PET-MAD-S 1.6 (machine-learned potential) gives BiIn$_{6}$Sb$_{2}$SeTe$_{2}$ in C2/m, no. 12 an enthalpy of formation of -0.27 eV per atom.

HISS predicts that Cu$_{2}$HgO$_{2}$Se$_{2}$Sr$_{2}$ in I4/mmm, no. 139 (remark: without LO-TO splitting) has an ω$_{max}$(Γ) of 594 cm^-1.